DFT results

otherwise adsorbate-free Si(001)-2×1 at +1.5% in-plane strain, reaction SiH2* → SiH* + H* (decomposition of an adsorbed fragment; the group's H moves to a surface Si atom that is two bonds from its site) bridging the two atoms of one dimer (Si and Si), 2.44 nm² supercell by r²SCAN+rVV10 (remark: not checked against measurements; the path was followed in a higher electronic state) → reaction energy (ΔE_rxn) 0.05 eV
process SnHI3(g) + e⁻ → SnHI2(g) + I⁺(g) + 2e⁻ by B2GP-PLYP-D3(BJ)//ωB97X-D3(BJ) (remark: not checked against measurements) → thermochemical reaction threshold ΔE(0 K) 12.77 eV